Calculated properties

Task: estimate the DFT (r2SCAN) result for a barium cuprate(10-10) slab (P3_121) (6.5 Å film).
Answer: IP 2.77 eV

Q: What does hybrid DFT (HSE06) give for a neutral Th self-interstitial (Th_i) in thorium disulfide (Fm-3m) (48-atom cell)?
A: The calculated maximum gap around the Fermi energy is 1.679 eV and the calculated occupied-unoccupied gap is 1.274 eV.